pristine Si(100) in the p(2×2) asymmetric-dimer structure, one impact of a neutral 12 eV He atom, incident along the normal, aimed at a point 0.1 Å from the middle of the widest gap between the top atoms, on a line that passes 2.00 Å from Si 1.4 Å below the top and 0.10 Å from Si 2.7 Å below the top, slab at 0 K, depths below the host's highest atom, negative above it / r2SCAN molecular dynamics (remark: one trajectory, not a mean) / slab kinetic energy at 79.4 fs: 1.62 eV
gas-phase dissociation Ni(allyl)2⁻ → Ni(allyl)⁻ + allyl / ωB97M-V//ωB97X-D3(BJ) (remark: not checked against measurements) / energy of dissociation at 0 K: 2.74 eV